First-principles data

Compound & Theory & Magnetisation [T] & Spin polarisation at Fermi level [%] \\
\hline
FeB-type EuCu & r2SCAN & 1.73 & 28 \\